- B at the Σ5 (001) twist grain boundary in bcc Mo, solute concentration at the boundary of 1 atom/0.99 nm²: DFT (PBEsol) (remark: the same calculation in r2SCAN missed its lab check) segregation energy from an interstitial site in bulk Mo (negative if bound) (most stable site) -3.36 eV